Simulation summary

rev-vdW-DF2//r2SCAN+rVV10 run on bare Mo(110), MoO2Cl2 adsorbed on a full inhibitor layer of HCOOH (bound by HCOOH → CHO2* + ½ H2; 7.2 per nm²), 1.54 nm² cell (remark: not checked against measurements; the adsorbed precursor is ionized, so this holds only at about one per cell) finished: molecular adsorption energy (negative if bound) = -0.64 eV
optB88-vdW//r2SCAN+rVV10 run on clean TiN(100), (1-ethyl-1,4-cyclohexadiene)(ethylbenzene)ruthenium adsorbed on a full inhibitor layer of ethanol (bound by EtOH → C2H5O* + ½ H2; 6.7 per nm²), less one molecule per cell,, 1.78 nm² supercell (remark: not checked against measurements; its electronic state is in doubt) finished: molecular adsorption energy (negative if bound) = -0.97 eV
rev-vdW-DF2//r2SCAN+rVV10 run on bare TiC(100), MoO2Cl2 adsorbed, 1.21 nm² cell (remark: not checked against measurements) finished: molecular adsorption energy (negative if bound) = -3.27 eV
ωB97M-V//r2SCAN+rVV10 run on amorphous HfO2 with 6.7 OH/nm², thiophene adsorbed, 1.19 nm² supercell (remark: not checked against measurements; one patch of a glass that a learned potential made) finished: molecular adsorption energy (negative if bound) = -0.86 eV
optB88-vdW//r2SCAN+rVV10 run on amorphous TiO2 with 4.1 OH per nm², carrying the product of O-H* + MoF6 → O-MoF5* + HF (with that O pulled off the surface in the product's settled form), H2 adsorbed, 1.46 nm² supercell (remark: not checked against measurements; one patch of a glass that a learned potential made; the precursor's own reaction is doubtful; the reference surface relaxed to a lower form) finished: molecular adsorption energy (negative if bound) = -0.03 eV
rev-vdW-DF2//r2SCAN+rVV10 run on amorphous SiO2 with 4.1 OH/nm², (cyclopentadienyl)tris(dimethylamido)hafnium adsorbed on a full inhibitor layer of trimethoxy(phenyl)silane (bound by SiPh(OMe)3 + H* → SiC8H11O2* + CH4O; 2.1 per nm²), less one molecule per cell,, 1.45 nm² supercell (remark: not checked against measurements; one patch of a glass that a learned potential made; the reference layer relaxed to a lower form; the slab has a lower form) finished: molecular adsorption energy (negative if bound) = -1.00 eV
optB88-vdW//r2SCAN+rVV10 run on amorphous Al2O3 with 7.2 OH/nm², Mo(CO)6 adsorbed on a full inhibitor layer of HCOOH (bound by HCOOH + OH* → CHO2* + H2O; 4.5 per nm²), less one molecule per cell,, 1.11 nm² supercell (remark: not checked against measurements; one patch of a glass that a learned potential made; the slab has a lower form) finished: molecular adsorption energy (negative if bound) = -0.81 eV
rev-vdW-DF2//r2SCAN+rVV10 run on clean Ru(0001), RuO4 adsorbed on a full inhibitor layer of (dimethylamino)trimethylsilane (bound by SiMe3(NMe2) → SiC5H14N* + ½ H2; 1.9 per nm²), 1.57 nm² supercell (remark: not checked against measurements; the inhibitors move aside, over an unknown barrier) finished: molecular adsorption energy (negative if bound) = -2.09 eV
rev-vdW-DF2//r2SCAN+rVV10 run on clean W(110), Mo(CO)6 adsorbed on a full inhibitor layer of butyl(dimethylamino)dimethylsilane (bound by SiMe2(nBu)(NMe2) → SiC8H20N* + ½ H2; 2.0 per nm²), less one molecule per cell,, 1.48 nm² supercell (remark: not checked against measurements; its electronic state is in doubt) finished: molecular adsorption energy (negative if bound) = -0.49 eV
optB88-vdW//r2SCAN+rVV10 run on clean Cu(111), HfCl4 adsorbed on a full inhibitor layer of butyl(dimethylamino)dimethylsilane (bound by SiMe2(nBu)(NMe2) → SiC8H20N* + ½ H2; 1.3 per nm²), less one molecule per cell,, 1.48 nm² supercell (remark: not checked against measurements) finished: molecular adsorption energy (negative if bound) = -1.18 eV
rev-vdW-DF2//r2SCAN+rVV10 run on amorphous Si3N4 with 4.3 NH2 and 4.3 NH per nm², (cyclopentadienyl)tris(dimethylamido)hafnium adsorbed on a full inhibitor layer of butyltrihydroxysilane (bound by Si(nBu)(OH)3 + NH2* → SiC4H11O3* + NH3; 3.4 per nm²), 1.16 nm² cell (remark: not checked against measurements; one patch of a glass that a learned potential made; the slab has a lower form) finished: molecular adsorption energy (negative if bound) = -0.62 eV
optB88-vdW//r2SCAN+rVV10 run on clean Pt(111), tricarbonyl(trimethylenemethane)ruthenium adsorbed on a full inhibitor layer of (dimethylamino)trimethylsilane (bound by SiMe3(NMe2) → SiC5H14N* + ½ H2; 1.8 per nm²), 1.67 nm² supercell (remark: not checked against measurements; it binds more strongly between the inhibitors) finished: molecular adsorption energy (negative if bound) = -0.65 eV
HSE06-D3(BJ)//r2SCAN+rVV10 run on H-terminated 4H-SiC(0001) (one H per surface Si atom), aniline adsorbed, 0.98 nm² supercell (remark: not checked against measurements; on the hexagonally stacked one of this polytype's two terraces) finished: molecular adsorption energy (negative if bound) = -0.58 eV
rev-vdW-DF2//r2SCAN+rVV10 run on Si(100)-(2×1), with one H on each dimer atom, SnCl4 adsorbed, 1.18 nm² cell (remark: not checked against measurements) finished: molecular adsorption energy (negative if bound) = -0.36 eV
HSE06-D3(BJ)//r2SCAN+rVV10 run on Cu2O(100) with 5.6 bridging OH per 100 Å² (model for the native oxide on copper), tetrakis(dimethylamido)hafnium adsorbed on a full inhibitor layer of butylphosphonic acid (bound by BuPO3H2 + OH* → PC4H10O3* + H2O; 5.6 per nm²), less one molecule per cell,, 1.43 nm² supercell (remark: not checked against measurements; the reference layer relaxed to a lower form) finished: molecular adsorption energy (negative if bound) = -0.73 eV
r2SCAN+rVV10 run on a-WO3 with 4.1 OH/nm² (W native oxide model), MoCl5 adsorbed on a full inhibitor layer of bis(dimethylamino)dimethylsilane (bound by SiMe2(NMe2)2 + 2 H* → SiC4H13N* + C2H7N; 2.0 per nm²), less one molecule per cell,, 1.46 nm² supercell (remark: not checked against measurements; one patch of a glass that a learned potential made) finished: molecular adsorption energy (negative if bound) = -1.87 eV